Task: estimate the PBEsol + spin-orbit coupling result for Li3Pb (Fm-3m, cubic).
Answer: superconducting temperature at other mu star (0.10) 0.96 K and superconducting temperature at other mu star (0.16) 0.24 K

Task: estimate the r2SCAN result for Zr3ZnC (Cmcm, orthorhombic).
Answer: superconducting temperature at other mu star (0.10) 1.6 K and superconducting temperature at other mu star (0.16) 0.42 K

Q: What does PBEsol + spin-orbit coupling give for Hf2Au (I4/mmm, tetragonal)?
A: The superconducting temperature at other mu star (0.10) is 0.19 K and the superconducting temperature at other mu star (0.16) is 0.00 K.

Task: estimate the r2SCAN result for HfRuIrIn (F-43m, cubic).
Answer: superconducting temperature at other mu star (0.10) 0.00 K and superconducting temperature at other mu star (0.16) 0.00 K

Task: estimate the r2SCAN result for Sc3SnB (Pm-3m).
Answer: superconducting temperature at other mu star (0.10) 0.00 K and superconducting temperature at other mu star (0.16) 0.00 K

Q: What does PBEsol + spin-orbit coupling give for LaAu3In4 (P4/mmm, tetragonal)?
A: The superconducting temperature at other mu star (0.10) is 0.82 K and the superconducting temperature at other mu star (0.16) is 0.24 K.

Q: What does r2SCAN give for LaZnAl2Si (I4mm, tetragonal)?
A: The superconducting temperature at other mu star (0.10) is 3.0 K and the superconducting temperature at other mu star (0.16) is 1.0 K.

Q: What does r2SCAN give for LaOsSi3 (I4mm, tetragonal)?
A: The superconducting temperature at other mu star (0.10) is 3.2 K and the superconducting temperature at other mu star (0.16) is 1.1 K.

Q: What does PBEsol + spin-orbit coupling give for LaPdPb (P-62m, hexagonal)?
A: The superconducting temperature at other mu star (0.10) is 0.00 K and the superconducting temperature at other mu star (0.16) is 0.00 K.

Q: What does PBEsol + spin-orbit coupling give for ScTeS (Cmcm, orthorhombic)?
A: The superconducting temperature at other mu star (0.10) is 0.00 K and the superconducting temperature at other mu star (0.16) is 0.00 K.

Q: What does PBEsol + spin-orbit coupling give for ThRu (Cmcm)?
A: The superconducting temperature at other mu star (0.10) is 0.31 K and the superconducting temperature at other mu star (0.16) is 0.00 K.

Task: estimate the PBEsol + spin-orbit coupling result for In5Bi3 (I4/mcm, tetragonal).
Answer: superconducting temperature at other mu star (0.10) 4.4 K and superconducting temperature at other mu star (0.16) 3.1 K

Q: What does r2SCAN give for Ca2Pd2Ag (Immm)?
A: The superconducting temperature at other mu star (0.10) is 0.00 K and the superconducting temperature at other mu star (0.16) is 0.00 K.

Task: estimate the r2SCAN result for LaRh6Si4 (P-6m2, hexagonal).
Answer: superconducting temperature at other mu star (0.10) 0.00 K and superconducting temperature at other mu star (0.16) 0.00 K

Task: estimate the r2SCAN result for Y2Ru (I4/mcm, tetragonal).
Answer: superconducting temperature at other mu star (0.10) 0.33 K and superconducting temperature at other mu star (0.16) 0.00 K

Q: What does r2SCAN give for full-Heusler ScPd2Sn?
A: The superconducting temperature at other mu star (0.10) is 3.5 K and the superconducting temperature at other mu star (0.16) is 2.0 K.

Task: estimate the PBEsol + spin-orbit coupling result for CeRh3 (Pm-3m).
Answer: superconducting temperature at other mu star (0.10) 0.00 K and superconducting temperature at other mu star (0.16) 0.00 K

Task: estimate the PBEsol + spin-orbit coupling result for LaRhIr (Imma, orthorhombic).
Answer: superconducting temperature at other mu star (0.10) 0.22 K and superconducting temperature at other mu star (0.16) 0.00 K

Task: estimate the r2SCAN result for La2PtAuAl6 (P4mm, tetragonal).
Answer: superconducting temperature at other mu star (0.10) 0.88 K and superconducting temperature at other mu star (0.16) 0.15 K

Q: What does PBEsol + spin-orbit coupling give for V2WMo2 (R-3m, rhombohedral)?
A: The superconducting temperature at other mu star (0.10) is 0.00 K and the superconducting temperature at other mu star (0.16) is 0.00 K.

Task: estimate the r2SCAN result for SrAu4Cd2 (I4/mmm).
Answer: superconducting temperature at other mu star (0.10) 0.00 K and superconducting temperature at other mu star (0.16) 0.00 K

Q: What does r2SCAN give for Sr3ZnIn (Cmcm, orthorhombic)?
A: The superconducting temperature at other mu star (0.10) is 0.00 K and the superconducting temperature at other mu star (0.16) is 0.00 K.

Task: estimate the PBEsol + spin-orbit coupling result for Hf2ZrC2 (R-3m, rhombohedral).
Answer: superconducting temperature at other mu star (0.10) 0.00 K and superconducting temperature at other mu star (0.16) 0.00 K

Q: What does PBEsol + spin-orbit coupling give for NiCuAuZn (Pmmm, orthorhombic)?
A: The superconducting temperature at other mu star (0.10) is 0.00 K and the superconducting temperature at other mu star (0.16) is 0.00 K.